Na₅AuO₂S (P4/mmm), zinc atom occupying a gold lattice site (Zn_Au), on 1 of 4 sublattice sites | PBE (remark: doubtful: the moment doesn't fit the electron count, so bands are partly filled on this k-mesh) | theoretical largest energy gap near the Fermi level 1.497 eV | theoretical energy of the lowest unoccupied state relative to the highest occupied state 0.000 eV
wurtzite AlN (P63mc), neutral N vacancy, under +1% of biaxial strain in the (0001) plane, 36-atom cell | AM05 | theoretical largest energy gap near the Fermi level 2.736 eV | theoretical energy of the lowest unoccupied state relative to the highest occupied state 0.000 eV; vs lab value: undoped AlN (2H, P63mc): band gap = 6.2 eV (300 K)
α-cadmium sulfate, silver atom occupying a cadmium lattice site (Ag_Cd), on 1 of 4 sublattice sites | PBE | energy of substitution 2.96 eV
Fe₂CoNi₂(110) surface (I4/mmm), 7.0-Å-thick slab | r2SCAN | mean density of states in a window of roughly ±0.2 eV centred on E_F 0.952 states/eV per atom | spin polarization near E_F -68.00 % | maximum atom-resolved spin moment 3.122 Bohr magnetons
Sb4SeTe5 (P1), neutral Te-on-Sb antisite (site 3 of 4), 30-atom cell | PBE | average outward breathing displacement of the defect's nearest neighbours 0.053 Å | maximum host-atom displacement 0.391 Å
gallium (Ga) (Cmce), (010) slab, 15.3-Å-thick slab | r²SCAN+D3(BJ) (remark: doubtful: it includes the strain energy of another functional's geometry) | surface energy σ 1.34 J/m2; vs lab value: Ga (Cmce): mean surface energy = 0.77 J/m² (293 K)
FeCoPt(100) surface (Imm2), 5.3-Å-thick slab | PBEsol | work function 4.68 eV
MgSnAs₂(11-20) surface (R3m), 8.6-Å-thick slab | BLYP | electron affinity χ 4.31 eV